DFT results

Within MACE-MPA-0 (machine-learned potential), AgAlCoTi (P4mm) (ε$_{biax}$ = -1.2% in the (001) plane) is found to have a lowest optical phonon at the zone centre (negative if imaginary) of 94.83 cm⁻¹.